How well do first-principles methods describe ThTl3 (Pm-3m)?

Band gap
- experiment: 0 eV (a metal, no gap)
- calculated, PBEsol: 0.00 eV
- calculated, r2SCAN+SOC: 0.00 eV
- calculated, optB86b-vdW: 0.00 eV
- calculated, r2SCAN: 0.00 eV

Density
- experiment: 13.11 g/cm³ (L12, 298 K, X-ray powder diffraction)
- calculated, r2SCAN: 12.65 g/cm³

Superconducting temperature
- experiment: 0.87 K
- calculated, isotropic Eliashberg theory in PBEsol: 0.2 K
- calculated, isotropic Eliashberg theory in r2SCAN: 0.3 K
- calculated, anisotropic Eliashberg theory in PBEsol: 0.2 K
- calculated, anisotropic Eliashberg theory in r2SCAN: 0.3 K

Lattice constant a
- experiment: 4.748 Å (L12, 298 K, X-ray powder diffraction)
- experiment: 4.751 Å (L1_2)
- calculated, r2SCAN: 4.802 Å